With GGA-PBEsol, we obtain for the band of the torsion of OH bonded to Si (one mode per cell) at the reacting site before the step Zn-O-H* + Hf(NMe2)4 → Zn-O-Hf(NMe2)3* + HNMe2 (earlier: ZnMe2 binds at O-H and loses Me as CH4, then H2O replaces the grafted group's Me with OH, releasing CH4) on α-cristobalite SiO2(101) with 4.9 single silanols per nm² (1.6 nm² cell) (remark: not checked against measurements; rough, from few k-points) an infrared intensity (per cell, summed over both in-plane directions) of 200 km/mol.